Calculated properties

According to HSE06, MgMn5Te8 [P-3m1] has a net magnetization of 0.36 Bohr magnetons per atom. At the r2SCAN+rVV10 level, LiZrHTeO6 [P1] shows a net magnetization of 0.00 Bohr magnetons per atom. At the r²SCAN level, Y6NiGaGe [Immm] shows a formation enthalpy of -0.50 eV atom⁻¹. At the PBEsol+DMFT at 600 K, paramagnetic level, Na2NiFe2O5 [P21/m] (double counting: following, kelvin: 600) shows a DMFT-calculated electronic gap of the paramagnet of 4.2 eV, a maximum persistent local moment μ_loc (one Cartesian component, paramagnetic DMFT) of 4.7 Bohr magnetons and a maximum root-mean-square z component of the instantaneous local moment in DMFT of 4.77 Bohr magnetons. According to GGA-PBE, Cs2TlI3 [Cmc21] has a theoretical minimum vertical gap between the valence and conduction bands of 3.43 eV. According to r²SCAN, PmAg5Zn [I-4m2] (remark: 4f moments left out) has a net magnetization of 0.00 Bohr magnetons per atom. According to HSEsol, cubic perovskite RbSnBr3 [Pm-3m] has a formation enthalpy of -1.23 eV atom⁻¹. According to GGA-PBE, Na2FeNbO6 [R3] has a maximum local moment m_max of 2.12 Bohr magnetons, a saturation magnetic polarisation Js of 0.00 T and an E(lowest non-FM order) − E(FM) of -6 meV per magnetic atom. According to r²SCAN, Mg2FeAl3S8 [R3m] has a maximum local moment m_max of 3.63 Bohr magnetons, a saturation magnetic polarisation Js of 0.00 T and an E(lowest non-FM order) − E(FM) of -92 meV per magnetic atom. According to HSE06, alpha-AgSbS2 [C2/c] has a theoretical minimum vertical gap between the valence and conduction bands of 2.18 eV. Experimentally, AgSbS2 (C2/c) has a band gap of 1.7 eV (miargyrite). At the r²SCAN level, Fe2AsS3 [P21] shows a calculated density of 5.53 g/cm³, an E_compound − E_competing phases of 103 meV/atom and an atomization energy per atom of 3.86 eV atom⁻¹. According to r²SCAN, GdPt8Sn [Amm2] has a maximum local moment m_max of 6.99 Bohr magnetons, a saturation magnetic polarisation Js of 0.49 T, an absolute value of the spin polarization at EF of 0.0 % and an E(lowest non-FM order) − E(FM) of -2 meV per magnetic atom. According to GGA-PBE, Ti4ReOsPd2 [P4/mmm] has a calculated density of 10.50 g/cm³, an E_compound − E_competing phases of 22 meV/atom, an atomization energy per atom of 6.17 eV atom⁻¹ and an electronic density of states at the Fermi level N(EF) of 0.93 per eV per atom. According to r²SCAN, Rb3Y2Ta3O12 [Cm] has a volume per atom of 14.1 Å3/atom. According to GW (G₀W₀@r2SCAN), SiNBr [Pca21] (start: r²SCAN) has a theoretical band gap Eg of 7.16 eV. At the r²SCAN level, Nb3ReFe3 [P6/mmm] shows a volume per atom of 14.7 Å3/atom.